Computed values

[r2SCAN+D3(BJ)] AgGaSe3Zn (Cm): atomic volume = 24 A^3/atom